Calculated properties

argon(110)/cadmium telluride (110) heterointerface | r2SCAN+rVV10 with HSE06 band edges | valence offset (film less substrate) -5.69 eV | conduction offset (film less substrate) 3.43 eV
Zr3GeO8(001) on nickel monosilicide (001) | r2SCAN+rVV10 (remark: this method missed its lab check) | static permittivity of the film along the normal 15.7
C2/c ZrMo2O8(001) on Pbam PbZrO3(100) | r2SCAN+rVV10 with HSE06 band edges | valence offset (film less substrate) -3.42 eV | conduction offset (film less substrate) -2.62 eV
ruthenium(0001)/Sr-terminated strontium molybdate(IV) (001) interface | r2SCAN+rVV10 | work of separation 1.45 J/m² | work of adhesion (at most twice the metal's surface energy) 1.45 J/m² | contact angle 124 degrees
Be0.5Hf0.5O0.91N0.39/gallium nitride heterojunction | dielectric-dependent PBE0 (remark: a learned potential made the glass) | theoretical insulator gap 4.786 eV
calcium sulfide (100)/indium sulfide (001) heterointerface | r2SCAN+rVV10 with HSE06 band edges | valence offset (film less substrate) 0.23 eV | conduction offset (film less substrate) 1.70 eV
Y0.6Zr0.4O1.7/silicon heterojunction | r2SCAN with hybrid band edges (remark: a learned potential made the glass; this method failed its lab check) | electron barrier 1.809 eV | hole barrier 2.905 eV
Mo5Si3 on Si(111), with segregated Er | r2SCAN with HSE06 band edges (remark: this method failed its lab check; 4f levels left out) | electron barrier 0.20 eV | hole barrier 0.92 eV
palladium(111)/BaO-terminated barium stannate (001) interface | r2SCAN+rVV10 (remark: this method failed a lab check: a work of adhesion's change between two substrates) | work of separation 0.94 J/m² | work of adhesion (at most twice the metal's surface energy) 0.94 J/m² | contact angle 120 degrees
InGaP2(112) [zincblende (110)] on copper gallium diselenide (110), coincidence cell 2 | r2SCAN+rVV10 | work of separation 1.47 J/m² | shortest distance across 2.21 Å | interface dipole -0.14 eV
BN0.78O0.33/4H-SiC heterojunction | r2SCAN (remark: a learned potential made the glass) | insulator density 1.763 g/cm³ | insulator's optical permittivity 2.884
In0.25Al0.75P/AlAs0.75P0.25 on GaAs(001) | HSE06 with spin–orbit coupling | electron barrier from the first layer into the second 0.084 eV | hole barrier from the first layer into the second -0.193 eV | theoretical first layer's gap 2.049 eV | theoretical second layer's gap 1.941 eV